DFT results

Calculations on a copper substitutional on zinc (site 3 of 4) in orthorhombic MgZn2O3 (space group Amm2, No. 38) (1 in 8) with LDA (remark: doubtful: it includes the strain energy of another functional's geometry) yield an energy of substitution of 2.2 eV.

With evGW0@r2SCAN, we obtain for an arsenic substitutional on nitrogen in rhombohedral Ba4N2FBr (space group R-3m, No. 166) (1 in 8) a computed largest gap near E_F of 1.794 eV and a computed energy of the lowest unoccupied state relative to the highest occupied state of 1.794 eV.